{"formula": "gaseous ZnEt(iBu)", "case": "name: ethyl(isobutyl)zinc", "xc": "binary-encounter-Bethe (BEB) theory on Hartree-Fock orbitals with an ωB97M-V threshold", "remark": "not checked against measurements", "total cross section for ionization by electron impact at 10 eV [Å²]": 0.267, "total cross section for ionization by electron impact at 12 eV [Å²]": 0.754, "total cross section for ionization by electron impact at 15 eV [Å²]": 2.48, "total cross section for ionization by electron impact at 20 eV [Å²]": 6.68, "total cross section for ionization by electron impact at 30 eV [Å²]": 12.8, "total cross section for ionization by electron impact at 50 eV [Å²]": 18.0}
{"formula": "gaseous Al(acac)3", "case": "name: tris(acetylacetonato)aluminium", "xc": "binary-encounter-Bethe (BEB) theory on Hartree-Fock orbitals with an ωB97M-V threshold", "remark": "not checked against measurements", "total cross section for ionization by electron impact at 10 eV [Å²]": 1.09, "total cross section for ionization by electron impact at 12 eV [Å²]": 2.35, "total cross section for ionization by electron impact at 15 eV [Å²]": 5.15, "total cross section for ionization by electron impact at 20 eV [Å²]": 13.6, "total cross section for ionization by electron impact at 30 eV [Å²]": 27.6, "total cross section for ionization by electron impact at 50 eV [Å²]": 40.5}